Within HSE06, Pb incorporated on the Hf sublattice (PbHf) in monoclinic HfO2 (P2_1/c, monoclinic) (spin-1/2 center with charge -1 and roughly C1 symmetry) (remark: this charge is never the stable one) is found to have a net spin magnetization summed over all Hf sites of 0.04 electrons, a net spin magnetization summed over all O sites of 0.62 electrons and a net spin magnetization summed over all Pb sites of 0.35 electrons.